Computed values

Task: estimate the RPBE//rev-vdW-DF2 result for the reaction chd* → cyclo[CH2CHCHCHCHCH]* + H* on N/Ti-terminated TiN(100) (chd: 1,3-cyclohexadiene) (remark: not checked against measurements).
Answer: reaction energy (each species adsorbed separately) 0.31 eV

Task: estimate the rev-vdW-DF2 result for the H-transfer step from adsorbed SiHCH3 to the W(110) surface, SiHCH3* → SiCH3* + H* (remark: not checked against measurements).
Answer: reaction energy (each species adsorbed separately) -0.43 eV

Q: What does rev-vdW-DF2 give for the reaction CH3Cl* → CH3* + Cl* on Si-terminated ZrSi2(021) (axes c < a < b) (remark: not checked against measurements)?
A: The reaction energy (each species adsorbed separately) is -2.41 eV.

Q: What does r2SCAN+rVV10 give for the reaction Sn (second layer) + Si (top layer) → Sn (top layer) + Si (second layer) (direct exchange between the top two layers; the two bonded atoms swap places directly, with no adatom or vacancy to help) on H-covered Si(001)-2×1, strained by +1.5% in its plane (2.44 nm² cell) (remark: not checked against measurements)?
A: The reaction energy is 0.11 eV.